First-principles data

Task: estimate the LAK on r2SCAN geometries result for an O atom (bonded to 2 In and 2 Zn; 2.98 Å from the defect) at an O vacancy holding one H (charge +1; as H on metal; the missing O was bonded to 1 In and 2 Zn; nearest metals Zn at 1.9 Å, Zn at 2.0 Å, In at 2.3 Å, Zn at 2.8 Å and Zn at 3.1 Å) in amorphous In-Ga-Zn-O (In:Ga:Zn = 5:1:6) (remark: such values missed their lab check; a learned potential made the glass; includes a lasting rearrangement of the glass).
Answer: quadrupole coupling C_Q of ¹⁷O 2.25 MHz

Task: estimate the r2SCAN+rVV10 result for Ta(NMe2)5 adsorbed on bare monoclinic HfO2(001) (coverage 0.95 per nm², intact) (remark: partly dissociated, with a bond stretched by over 18%; the clean slab may have lower forms; at best metastable, as a reacted form is lower in r2SCAN+rVV10).
Answer: largest change in C-H bond length on adsorption 0.024 Å

Task: estimate the DD-r2SCAN result for a Fe-on-Sn substitution (Fe_{Sn}) in rutile SnO2 (in its lowest form at each charge) (remark: the supercell may bias an open shell's anisotropy; not checked against measurements).
Answer: lowest principal value of the elastic dipole (positive if it expands the crystal) (charge -1, Fermi level at the valence band top) -4.9 eV, middle principal value of the elastic dipole (positive if it expands the crystal) (charge -1, Fermi level at the valence band top) -3.3 eV and highest principal value of the elastic dipole (positive if it expands the crystal) (charge -1, Fermi level at the valence band top) -1.1 eV

Task: estimate the PBEsol ΔSCF on r2SCAN+rVV10 geometries result for a surface O atom (bonded to 2 Zn, and to W of the adsorbate; 0.3 Å above the adsorbate-free surface's top heavy atom) beside the adsorbed product of the step WF6 → WF5* + F* on pristine (10-10)-oriented slab of wurtzite-phase ZnO (coverage 0.75 per nm²) (remark: its lab check passed, but had no case like this; the product may have lower forms; less sure, as electrons probably drifted into a level that the hole pulls down).
Answer: core-level O 1s binding energy (from the vacuum level of the adsorbate-free surface, calibrated to one measured line) 537.06 eV and core-level O 1s binding-energy shift (relative to the substrate's own line) 1.45 eV

Task: estimate the HSE06 result for Tc at a substitutional site (Tc_{C}) in C (Fd-3m) (charge 0, spin 1/2, about D2d symmetry, nucleus: Tc with 12 C at 1.83 to 2.59 Å, part of the defect and with the most spin) (remark: transition-metal guests' couplings missed their lab check; the orbital term is left out, and may be large).
Answer: isotropic ⁹⁹Tc hyperfine coupling a -197 MHz and axial ⁹⁹Tc hyperfine coupling b (A∥ = a + 2b) 116 MHz

Task: estimate the PBEsol result for halite-structure MgO with 1 B on the Mg sublattice and 1 N on the O sublattice, 16 formula units per cell (lowest arrangement found, stress-free, space group Cm, pseudocubic axes a ≤ b ≤ c) (remark: the same calculation in r2SCAN+rVV10 missed its lab check).
Answer: soft-mode frequency along a 398 cm-1, soft-mode frequency along b 402 cm-1, soft-mode frequency along c 402 cm-1, soft-mode share of the ionic permittivity along a 0.21, soft-mode share of the ionic permittivity along b 0.09 and soft-mode share of the ionic permittivity along c 0.09

Q: What does HSE06 on r2SCAN geometries give for an O atom (bonded to 1 In, 1 Ga and 2 Zn; 3.73 Å from the defect) at an O vacancy with one H 3.5 Å away (charge -1; as H on metal; the missing O was bonded to 1 In, 1 Ga and 1 Zn; the metals nearest to the vacant site are Zn at 1.7 Å, In at 1.9 Å, In at 2.4 Å, Zn at 3.3 Å and In at 3.4 Å) in amorphous In-Ga-Zn oxide (In:Ga:Zn = 2:1:2) (remark: such values missed their lab check; a learned potential made the glass; it may ionize in a larger cell; metals trap two of the electrons, and in HSE06 such forms are almost never as stable as charge +1)?
A: The quadrupole coupling C_Q of ¹⁷O is 0.90 MHz.

Q: What does r2SCAN give for a Zn atom (neighbours O at 1.94, 2.03 and 2.04 Å; H at 1.69 Å; nearest metal Zn at 2.67 Å; 1.69 Å from the defect) at an O vacancy holding one H (charge +1; as H on metal; the missing O was bonded to 1 In and 3 Zn; nearest metals Zn at 1.8 Å, Zn at 1.8 Å, Zn at 2.0 Å, In at 2.4 Å and Ga at 3.6 Å) in amorphous In-Ga-Zn-O (In:Ga:Zn = 1:1:4) (remark: not checked against measurements; a learned potential made the glass; without the cell's charged background, about 0.2 eV higher per unit of positive charge; with the core hole its sign may differ)?
A: The initial-state Zn 1s binding-energy shift (relative to its element's mean in the defect-free film) is 1.27 eV and the initial-state Zn 1s binding-energy shift (relative to the same atom without the defect) is 0.72 eV.

Task: estimate the r2SCAN ΔSCF result for a beryllium–oxygen divacancy (Va_{Be}–Va_{O}) in alpha-BeO (charge -2, atom: Be with 3 O at 1.69 to 1.71 Å, 1.5 Å from the defect) (remark: such values missed their lab check, which had only other elements; functionals differ on Be's initial-state shifts).
Answer: initial-state part of the Be 1s shift (relative to the perfect crystal) -1.16 eV and final-state (screening) part of the Be 1s shift (relative to the perfect crystal) -0.89 eV

Q: What does PBEsol give for a single Ru adatom on two layers of pseudomorphic Ag on Pt(111) (remark: not checked against measurements; the added element's arrangement is assumed)?
A: The hopping diffusion barrier in the easiest direction is 0.035 eV.

Task: estimate the CCSD(T)//ωB97X-D3(BJ) result for the gas-phase dissociative ionization e⁻ + Si(nBu)F3 → Si(nBu)F2⁺ + F + 2 e⁻ (remark: not checked against measurements).
Answer: thermochemical threshold energy at 0 K 14.09 eV

Q: What does HISS give for interstitial Al in wurtzite AlN (P63mc) (net spin 0 μB at charge +1 and 1 μB at charge 0) (remark: such values missed their lab check)?
A: The emission width at 0 K (hole capture at charge 0) is 0.53 eV.

Task: estimate the TASK result for a Si vacancy near the interface of SiO2 on Si(001) (model 3) (7.6 Å into the Si from interface 1, at a site bonded to 4 Si) (remark: one site in one model; one charge is only metastable; the same calculation in HSE06 missed its lab check).
Answer: transition level above valence band of Si (+2/+1) -0.48 eV and transition level above valence band of Si (+1/0) -0.05 eV

Task: estimate the r2SCAN result for an O atom (bonded to 1 In, 1 Ga and 2 Zn; 3.26 Å from the defect) at an O vacancy holding two H (charge 0; as two H on metals; the missing O was bonded to 2 In, 1 Ga and 1 Zn; nearest metals Zn at 1.7 Å, Ga at 2.0 Å, In at 2.8 Å, In at 2.8 Å and In at 3.2 Å) in amorphous In-Ga-Zn-O (In:Ga:Zn = 3:2:1) (remark: such values missed their lab check; a learned potential made the glass; includes a lasting rearrangement of the glass).
Answer: quadrupole coupling C_Q of ¹⁷O 2.22 MHz and field-gradient asymmetry η 0.78

Task: estimate the PBEsol result for the Mn impurity on the (0001) surface of Ru (P6_3/mmc) (unreconstructed, with the A step (close-packed, with a square microfacet), on the vicinal (01-19) surface with terraces 10.5 Å wide on average, between A and B steps in turn, one Mn per 8.1 Å of step, with Mn in place of a top-layer Ru atom in the terrace's middle) (remark: converged only to about 0.04 eV).
Answer: change in the work function from the clean surface's 0.00 eV

Task: estimate the r2SCAN with semicore states result for an O atom (bonded to 1 In and 2 Ga at 1.89 to 2.12 Å) in amorphous In-Ga oxide (In:Ga = 2:1) (defect-free, quenched sample 6) (remark: such values missed their lab check; a learned potential made the glass).
Answer: quadrupole coupling C_Q of ¹⁷O 4.73 MHz

Task: estimate the rev-vdW-DF2 result for HfH(NH2)* dissociation into HfH* and NH2* on the Hf/N-terminated HfN(100) surface (remark: this method missed its lab check).
Answer: activation barrier from the adsorbed reactant 1.34 eV

Q: What does rev-vdW-DF2 give for the surface step Ir(acac)(CO)2* → Ir(acac)(CO)* + CO* on H-precovered Ir(211) (5.5 H/nm²) (1.82 nm² cell, acac: acetylacetonate) (remark: this method missed its lab check on clean surfaces' barriers; an adsorbed state may be short-lived)?
A: The activation barrier from the adsorbed reactant is 0.00 eV.

Q: What does r2SCAN+rVV10 give for the reaction Si-Si + NH3 → Si-NH2 + H-Si of one molecule with one Si-Si bond in a-SiO_x with x = 1.75 (simulation cell: Si40O70) (at one 2.31 Å bond picked as typical, with the attacked Si bonded to 3 O and 1 Si, and the leaving Si to 3 O and 1 Si at angles of 104°, 112° and 113° to the bond, in the product) (remark: the glass is a bond-switching model)?
A: The distance from the attacked Si to the leaving Si is 3.93 Å, the distance from the attacked Si to the molecule's N is 1.69 Å, the distance from the molecule's N to the transferred H is 6.78 Å and the distance from the leaving Si to the transferred H is 1.45 Å.

Q: What does HSE06 give for the oxygen interstitial (O_i) in the vicinity of the bixbyite In2O3(001)–amorphous Al2O3 interface (2.7 Å into the amorphous Al2O3 from interface 2, bonded to 1 Al + 1 In + 1 O at charge +2, bonded to 2 Al + 2 In at charge -2) (remark: one site in one model; a metastable level; not converged with the cell's size; its depth differs with its charge; this method missed its lab check)?
A: The transition level above valence band of bixbyite In2O3 (+2/+1) is 1.58 eV, the transition level below conduction band of bixbyite In2O3 (+2/+1) is 1.02 eV, the transition level above valence band of amorphous Al2O3 (+2/+1) is 1.23 eV and the transition level below conduction band of amorphous Al2O3 (+2/+1) is 4.21 eV.

Task: estimate the optB88-vdW//rev-vdW-DF2 result for the step MoF5* + SiCl3* → MoF4* + SiCl3F* on the Mo/Si-terminated (110) facet of tetragonal MoSi2 (remark: the same calculation in rev-vdW-DF2 missed its lab check).
Answer: activation barrier from the separately adsorbed reactants 0.74 eV

Task: estimate the rev-vdW-DF2 result for Rh(EtCp)(chd) adsorbed on Rh(100) (chd: 1,3-cyclohexadiene) (remark: this method missed its lab check).
Answer: adsorption energy (negative if bound) -1.87 eV and formation energy (against Rh(s), CH4(g) and H2(g)) 11.85 eV

Q: What does PBEsol on HSE06 geometries give for the Hf–H complex (Hf_{Al}–H_{i}) in theta-Al2O3 (charge +1, spin 1/2, on the Al site with 6 O at a mean 1.93 Å, about Cs symmetry) (remark: this charge is never the stable one)?
A: The net spin on all the Al atoms is 0.12 electrons, the net spin on all the H atoms is 0.32 electrons, the net spin on all the Hf atoms is 0.18 electrons and the net spin on all the O atoms is 0.38 electrons.

Q: What does LAK ΔSCF on r2SCAN geometries give for an O atom (bonded to 1 Mg at 1.92 Å, 1 Hf at 1.95 Å and 1 Ti at 1.96 Å; bonded to the added Mg; 2.0 Å into the monoclinic HfO2(010) from the electrode's outer plane) at Mg on Hf's site (3.2 Å into the monoclinic HfO2(010) from the electrode's outer plane) in a stack of HfO2 (monoclinic, (010) orientation) between TiN(001) electrode layers (remark: atoms' shifts narrowly missed their lab check; one small model of the interface; the stack has a lower, rebuilt form; the oxide's binding energies are probably too high)?
A: The core-level O 1s binding energy (from the Fermi level, calibrated to one measured line) is 530.28 eV.